DFT results

compound	symmetry	system	method	remark	result
BaNb₀.₅Zr₀.₅O₃	Pm3̄m	random alloy	r2SCAN	-	mean nearest-neighbour Zr–O distance 2.10 angstrom; mean nearest-neighbour Nb–O distance 2.05 angstrom
AuScO₂	R3̄m	(011̄2) surface plane, O-terminated, with AuSc beneath, from the bulk band edges	r2SCAN	-	ionization potential (IP) 5.06 eV
YSc₂In₃Se₆	C2/m	Sn substituting for In, Wyckoff position 2d (0, 0.5, 0.5), growth conditions most favorable for the defect	r2SCAN+rVV10 with HSE06 band edges	further charges may be stable	defect formation energy at the valence band maximum (q = +1) 1.15 eV; defect formation energy at the valence band maximum (q = 0) 1.41 eV; defect formation energy at the valence band maximum (q = -1) 1.59 eV; defect formation energy at the valence band maximum (q = -2) 1.90 eV; defect formation energy at the valence band maximum (q = -3) 2.21 eV
CdZnTe2	Cm	Dy on Cd's site, site 2a at 0.24 0 0.91, in the growth that favours it most	r2SCAN+rVV10 with HSE06 band edges	-	midgap formation energy 1.05 eV
AlSiSe₃	P3̄1m	F substituting for Se, in the growth limit that most favours this defect	r2SCAN+rVV10 with HSE06 band edges	further charges may be stable	defect formation energy at the valence band maximum (q = +1) 0.46 eV; defect formation energy at the valence band maximum (q = 0) 1.86 eV; defect formation energy at the valence band maximum (q = -1) 3.15 eV
NASICON-type BaTi₄(PO₄)₆	-	-	r2SCAN	-	E_hull 0.0 meV atom⁻¹; energy of cohesion 5.98 eV/atom; ρ 3.23 g/cc
2H-copper aluminum oxide	P6₃/mmc	Mg substituting for Cu	r2SCAN with HSE06 band edges	-	trap level Et − Ev (0/+) 2.58 eV; donor ionization energy (0/+) 0.91 eV; acceptor ionization energy (-/0) 3.23 eV; trap depth Ec − Et (-/0) 0.26 eV
cubic perovskite potassium magnesium fluoride	-	Mg antisite on the K site	r2SCAN with HSE06 band edges	-	zero-phonon transition energy for hole capture by the q = 0 defect 7.53 eV; lattice reorganization energy λ (h⁺ capture, initial q = 0) 1.89 eV; average phonon energy for hole capture in charge state 0 40 meV; lower-bound estimate of the Huang–Rhys parameter S for hole trapping in charge state 0 46.9; classical barrier for nonradiative hole capture in charge state 0 4.20 eV; luminescence peak if a centre of charge 0 captures a hole radiatively 5.64 eV
LaRhP	I4₁md	(001) surface plane, Rh-terminated, with P beneath	r2SCAN	-	E_vac − EF 4.41 eV
CuGa₂AsSe₂	I4̄m2	self-trapped hole	r2SCAN	no self-trapped carrier was found	E_trap 0.00 eV
ScAs₃S₆	P2₁/m	(100) surface plane, As-terminated, with 2 S beneath	r2SCAN+rVV10	-	surface energy γ 0.22 J/m^2
ZnSnSbAs	I4̄2d	random alloy	r2SCAN+rVV10	-	ΔE_mix 18.9 meV atom⁻¹; interaction parameter of mixing Ω_mix 0.151 eV per shared site; ρ 5.66 g/cc; relative excess volume V^E/V_Vegard 0.0 %